## aqueous [GaF2(H2O)4]⁺, octahedral, singlet
B3LYP-D4/C-PCM with 12 explicit outer waters results
average bond distance r(Ga–F): 1.900 Å
average Ga–OH₂ bond length: 2.016 Å
number of H-bonds donated to outer-shell waters: 8
number of H-bonds accepted from outer-shell waters: 4

## [GaF$_3$(H$_2$O)$_3$] dissolved in water, octahedral structure, 2S + 1 = 1
B3LYP-D4/C-PCM with 12 explicit outer waters results
average bond distance r(Ga–F): 1.904 Å
average Ga–OH₂ bond length: 2.027 Å
number of H-bonds donated to outer-shell waters: 6
number of H-bonds accepted from outer-shell waters: 5